Crystal  Space group  Method  K_0 [GPa]
In2Ga3P3As2  Cm, no. 8  PBE  62
CsKPtCl3Br3  R3m, no. 160  PET-MAD-S 1.6 (machine-learned potential)  12